Q: What does DFT-PBE give for monoclinic IrPtNi$_2$Si$_4$ in Pm (ε$_{biax}$ = +2% in the (100) plane)?
A: The lattice constant a is 5.248 Å, the lattice constant b is 3.564 Å, the lattice constant c is 5.992 Å, the density is 9.141 g/cm³, the mean distance to the nearest neighbour is 2.382 Å and the shortest distance from Ir to its first shell of neighbours is 2.353 Å.

Task: estimate the DFT-PBE result for Pd3In3Sn2 in R3m (at 4 GPa).
Answer: lattice constant a 4.497 Å, lattice constant c 29.16 Å, density 8.792 g/cm³, mean distance to the nearest neighbour 2.775 Å, shortest distance from In to its first shell of neighbours 2.715 Å and longest distance from In to its first shell of neighbours 3.562 Å